Task: estimate the r²SCAN+rVV10//rev-vdW-DF2 result for CH3C(C)CC(CH)CH2* → CH2C(C)CC(CH)CH2* + H* on Ru(10-15) (remark: the same calculation in rev-vdW-DF2 missed its lab check).
Answer: energy barrier for the surface reaction from the adsorbed initial state 0.39 eV

Q: What does RPBE//rev-vdW-DF2 give for the reaction Mo(C6H6)2* → Mo(cyclo[CCHCHCHCHCH])(C6H6)* + H* on Mo(110) precovered with 1.7 C6H6 per nm² (1.75 nm² cell) (remark: the reactant is unbound in this method, so this means little)?
A: The energy barrier for the surface reaction from the adsorbed initial state is 0.71 eV.